Calculated properties

Crystal & Space group & Functional & Result \\
\hline
Ca3Pd3Ge & Cmcm & r2SCAN meta-GGA & mean Bader basin volume (Ca) 14.7 Å³; mean Bader basin volume (Pd) 28.5 Å³; mean Bader basin volume (Ge) 25.0 Å³ \\
YPt2O6 & P-31m & r2SCAN meta-GGA & mean Bader basin volume (Y) 12.8 Å³; mean Bader basin volume (Pt) 12.1 Å³; mean Bader basin volume (O) 12.6 Å³ \\
CaY2ScS4 & P2/m & r2SCAN meta-GGA & mean Bader basin volume (Ca) 12.4 Å³; mean Bader basin volume (Y) 15.2 Å³; mean Bader basin volume (Sc) 11.6 Å³; mean Bader basin volume (S) 27.5 Å³ \\
YNi2Al2 & I4/mmm & r2SCAN meta-GGA & mean Bader basin volume (Y) 15.4 Å³; mean Bader basin volume (Ni) 22.9 Å³; mean Bader basin volume (Al) 10.1 Å³ \\
Hf2V3Rh & R-3m & r2SCAN meta-GGA & mean Bader basin volume (Hf) 15.3 Å³; mean Bader basin volume (V) 14.4 Å³; mean Bader basin volume (Rh) 22.9 Å³ \\
Mo4Mn3 & P6/mmm & r2SCAN meta-GGA & mean Bader basin volume (Mo) 16.1 Å³; mean Bader basin volume (Mn) 12.0 Å³ \\
MgZr6Bi2 & P-62m & r2SCAN meta-GGA & mean Bader basin volume (Mg) 6.5 Å³; mean Bader basin volume (Zr) 22.9 Å³; mean Bader basin volume (Bi) 33.5 Å³ \\
SrTeO4 & I41/a & r2SCAN meta-GGA & mean Bader basin volume (Sr) 16.3 Å³; mean Bader basin volume (Te) 11.0 Å³; mean Bader basin volume (O) 15.5 Å³ \\
NbNi3P2 & Pm & r2SCAN meta-GGA & mean Bader basin volume (Nb) 12.5 Å³; mean Bader basin volume (Ni) 10.5 Å³; mean Bader basin volume (P) 14.2 Å³ \\
Al2VBr8 & C2/c & r2SCAN+U+rVV10 & mean Bader basin volume (Al) 5.4 Å³; mean Bader basin volume (V) 12.4 Å³; mean Bader basin volume (Br) 38.1 Å³ \\
HfZrCoNi & F-43m & r2SCAN meta-GGA & mean Bader basin volume (Hf) 14.7 Å³; mean Bader basin volume (Zr) 14.1 Å³; mean Bader basin volume (Co) 18.0 Å³; mean Bader basin volume (Ni) 17.8 Å³ \\
LaCoCuGa2 & P4/nmm & r2SCAN meta-GGA & mean Bader basin volume (La) 21.5 Å³; mean Bader basin volume (Co) 16.5 Å³; mean Bader basin volume (Cu) 16.4 Å³; mean Bader basin volume (Ga) 17.8 Å³ \\